1. cubic ordered Zn0.75Hg0.25S [P-43m]: PBE+D3 E_f -0.72 eV/atom
2. rhombohedral ordered Cs0.5Na0.5Cl [R-3m], (11-20) face, 4.4 Å thick film: HSE06@PBE computed lowest direct bandgap 5.748 eV
3. epsilon-tantalum(III) nitride [P-62m], (10-10) face, 12.0 Å thick film: DFT (PBE) workfunction 4.37 eV; vs measured: TaN (phase not stated): work function 4.3 eV (film, approximate, gate metal)
4. Hf2V2GeSi [P4mm], Zr substituting for V, 1 in 8: DFT (r2SCAN) density of electronic states g(E) within roughly 0.4 eV on either side of the Fermi level 0.453 states/eV per atom